Calculated properties

Formula  System  Theory  Remark  Electric quadrupole coupling constant C_Q of the O-17 nucleus [MHz]
a-InGaZnO4 cooled at a rate of 3 × 10¹² K/s  O atom (bonded to 3 In; to 3 In and 1 Ga without the defect; 2.63 Å from the defect) at an O vacancy (charge +2; the missing O was bonded to 1 In, 1 Ga and 1 Zn; nearest metals Zn at 2.2 Å, Ga at 2.5 Å, In at 2.7 Å, Ga at 3.2 Å and In at 3.4 Å)  LAK on r²SCAN geometries  such values missed their lab check; a learned potential made the glass  3.88